Simulation summary

diamond cubic Si, As_{Si}–Zn_{Si} center, charge +1, spin 1, about C3v symmetry, nucleus: Si with 3 Si at 2.33 to 2.35 Å and 1 Zn at 2.44 Å, 2.44 Å from the atom with the most spin, mean of 3 alike; DD-PBE0 on HSE06 geometries (remark: the ground state is unsure; probably depends on the cell's size; the isotropic part lacks core polarization); isotropic part of the ²⁹Si hyperfine tensor: -21.2 MHz; axial component b of the ²⁹Si hyperfine tensor (A∥ = a + 2b): -10.8 MHz